DFT results

compound & symmetry & system & functional & remark & result \\
\hline
strontium copper silicide (SrCuSi3) & #107 & - & HSE06 hybrid DFT & - & density of states within about 0.4 eV of the Fermi level 0.183 states/eV per atom \\
Ti2CF2 & #164 & ultrathin sheet, 1 ML & HSE06+D3(BJ) & - & calculated band gap 0.00 eV \\
cadmium mercury zinc sulfide (Cd2HgZn2S5) & #8 & neutral vacancy on the Zn sublattice (V_Zn) (site 1 of 2), 30-atom simulation cell, with respect to the elemental phases & DFT (PBEsol) & - & defect formation energy 3.94 eV \\
lithium strontium ruthenium oxide (LiSr2RuO6) & #225 & neutral antisite Ru on the Li sublattice (Ru_Li), supercell of 40 atoms & OFR2 & - & density of states within about 0.4 eV of the Fermi level 0.585 states/eV per atom \\
zirconium tantalum tungsten carbide (Zr2Ta2WC5) & #12 & B-on-C substitution (B_C) (next to 3 Ta and 3 Zr), 1/15 substitution & DFT (PBEsol) & - & substitution energy 0.51 eV \\
La2Ir4InGa3 & P-4m2 & Tl substituting for In, 1 in 4 & HISS & - & density of states within about 0.4 eV of the Fermi level 0.331 states/eV per atom \\
vanadium gallium carbide (V8GaC4) & #2 & neutral vacancy on the vanadium sublattice (v_V) (site 2 of 4), 26-atom simulation cell, with respect to the elemental phases & r2SCAN meta-GGA & - & defect formation energy 3.52 eV \\
MoCoPt14 intermetallic & #123 & - & r2SCAN+rVV10 & - & density of states within about 0.4 eV of the Fermi level 1.044 states/eV per atom; spin polarisation near the Fermi level -2.47 %; largest spin moment on one atom 2.347 μB \\
Y4Ag3Zn intermetallic & #123 & (110) surface plane, 5.0 Å thick film & r2SCAN+D3(BJ) & - & calculated band gap 0.00 eV \\
SrAl intermetallic & #63 & neutral vacancy on the Al sublattice (V_Al) (4-fold site), supercell of 32 atoms & r2SCAN+D3(BJ)-ATM & - & density of states within about 0.4 eV of the Fermi level 0.657 states/eV per atom \\
barium scandium hafnium oxide (BaSc2HfO6) & #26 & F-on-O substitution (F_O) (site 3 of 4), doped with 4.17% fluorine & HSE06 hybrid DFT & - & calculated widest gap near the Fermi level 5.120 eV; calculated gap between filled and empty levels 0.000 eV \\
Sc2NiAg intermetallic & #123 & (110) surface plane, 4.5 Å thick film & HSE06 hybrid DFT & - & work function 3.20 eV \\
fluorite-type AuIn2 & - & Ru-on-In substitution (Ru_In), doped with 12.5% ruthenium & MGGAC & - & density of states within about 0.4 eV of the Fermi level 0.467 states/eV per atom; spin polarisation near the Fermi level -15.89 %; largest spin moment on one atom 1.978 μB \\
IrSn intermetallic & #164 & Zn-on-Sn substitution (Zn_Sn), 1/18 substitution & MS-PBEl & - & density of states within about 0.4 eV of the Fermi level 0.470 states/eV per atom \\
Ba2BiNbO6 & I4/m & neutral Nb-on-Bi antisite, 40-atom cell, from the pure elements & HSE06 hybrid DFT & doubtful: it includes the strain energy of another functional's geometry & defect formation energy -2.66 eV \\
magnesium ruthenium rhodium silicide (MgRuRhSi) & #216 & (110) surface plane, 6.3 Å thick film & HSE06 hybrid DFT & doubtful & density of states within about 0.2 eV of the Fermi level 0.339 states/eV per atom \\
CaP3 & - & (110) film, about 11 Å thick, with As for the outermost P & DFT (PBEsol) & - & work function 4.08 eV \\
zinc molybdenum oxide (Zn3Mo2O9) & #11 & Bi-on-Mo substitution (Bi_Mo) (site 2 of 2), 1/4 substitution & r2SCAN+rVV10 & - & calculated widest gap near the Fermi level 1.510 eV; calculated gap between filled and empty levels 0.000 eV \\
Nb2WSiGe & #26 & - & DFT (PBEsol) & - & longitudinal speed of sound in a polycrystal 6.089 km/s; transverse speed of sound in a polycrystal 3.416 km/s; elastic Debye temperature 454.1 K \\
CsCuF3 & P4/mbm & (101) surface, 8.4 Å film & r2SCAN+D3(BJ) & doubtful: it includes the strain energy of another functional's geometry & surface energy 0.48 J/m² \\
MnCuGa intermetallic & #187 & - & DFT (PBEsol) & - & volume 12.7 Å³ per atom \\
Zr4VMo5Ir2 & Amm2 & - & DFT (PBEsol) & - & density of states within about 0.4 eV of the Fermi level 0.820 states/eV per atom; energy of mixing from Zr2V3Ir and Zr2Mo3Ir in the P63/mmc structure -9.479 meV/atom \\
MoAl12 intermetallic & #204 & W-on-Mo substitution (W_Mo), 1/4 substitution & vdW-DF2 & doubtful & density of states within about 0.4 eV of the Fermi level 0.325 states/eV per atom \\
barium silver oxide (Ba4Ag2O) & #11 & - & SevenNet-0 (machine-learned potential) & - & lowest optical phonon at the zone centre (negative if imaginary) -26.40 cm⁻¹ \\
Ca3Mg3In2 intermetallic & #189 & neutral antisite Mg on the In sublattice (Mg_In), supercell of 24 atoms & rev-vdW-DF2 & - & density of states within about 0.4 eV of the Fermi level 0.683 states/eV per atom \\
PdNiZnIn intermetallic & #216 & (110) surface plane, 8.7 Å thick film & MACE-MPA-0 (machine-learned potential) & - & surface energy 0.91 J/m² \\
CdAl2S3Se & P1 & P substituting for Se, 1 in 5 & SevenNet-0 (machine-learned potential) & - & substitution energy 1.42 eV \\
RbMoPO5Cl & #129 & (100) surface plane, 9.7 Å thick film & DFT-LDA & - & ionization potential 4.86 eV \\
CrRh3 intermetallic & #194 & (0001) surface plane, 6.3 Å thick film & DFT (PBEsol) & doubtful & net moment 0.07 μB per atom \\
NaAcPb2Se4 & I-4m2 & - & HSE06 hybrid DFT & - & volume 29.7 Å³ per atom \\
V3Fe2 intermetallic & #123 & (110) surface plane, 8.1 Å thick film & r2SCAN+rVV10 & doubtful & net moment 0.15 μB per atom \\
Nb2WMo3 intermetallic & #65 & - & DFT (PBEsol) & - & bulk modulus 254 GPa \\